DFT results

a single Rh adatom at a B step (with a triangular microfacet), with Al in every second site of its edge, of Rh(111) was studied in transition-state theory on RPBE with PBEsol's prefactor (remark: the same calculation in r2SCAN+rVV10 missed its lab check on barriers; the adatom is metastable, as it's lower once it enters or rearranges the surface; the added element's arrangement is assumed; the prefactor is assumed, and may be tenfold off), where its frequency per pathway of exchange descent at the step edge at 25 °C equals 1.8e+08 s⁻¹, its frequency per pathway of exchange descent at the step edge at 100 °C equals 1.2e+09 s⁻¹, its frequency per pathway of exchange descent at the step edge at 250 °C equals 1e+10 s⁻¹ and its frequency per pathway of exchange descent at the step edge at 400 °C equals 3.4e+10 s⁻¹.
one adsorbed Pt atom at an A-type step (square, {100}-like step face) on Pt(111) was studied in transition-state theory on r²SCAN+rVV10 with PBEsol's prefactor (remark: this method missed its lab check on barriers; the slab's magnetism may be an artefact; the prefactor is assumed, and may be tenfold off), where its frequency per pathway of exchange descent at the step edge at 25 °C equals 690000 s⁻¹, its frequency per pathway of exchange descent at the step edge at 100 °C equals 1.4e+07 s⁻¹, its frequency per pathway of exchange descent at the step edge at 250 °C equals 4e+08 s⁻¹ and its frequency per pathway of exchange descent at the step edge at 400 °C equals 2.7e+09 s⁻¹.
an Al adatom at a close-packed step edge on Al(100) was studied in transition-state theory on RPBE with r²SCAN+rVV10's prefactor (remark: the same calculation in r2SCAN+rVV10 missed its lab check on barriers; the prefactor is assumed, and may be tenfold off), where its frequency per pathway of exchange descent at the step edge at 25 °C equals 3.2e+07 s⁻¹, its frequency per pathway of exchange descent at the step edge at 100 °C equals 4e+08 s⁻¹, its frequency per pathway of exchange descent at the step edge at 250 °C equals 6.9e+09 s⁻¹ and its frequency per pathway of exchange descent at the step edge at 400 °C equals 3.3e+10 s⁻¹.
Within transition-state theory on PBEsol, a single Ir adatom at a B step (with a triangular microfacet) of Ru(0001) (remark: the same calculation in r2SCAN+rVV10 missed its lab check on barriers; the prefactor is assumed, and may be tenfold off) is found to have a frequency per pathway of exchange descent at the step edge at 25 °C of 340 s⁻¹, a frequency per pathway of exchange descent at the step edge at 100 °C of 34000 s⁻¹, a frequency per pathway of exchange descent at the step edge at 250 °C of 6.2e+06 s⁻¹ and a frequency per pathway of exchange descent at the step edge at 400 °C of 1.1e+08 s⁻¹.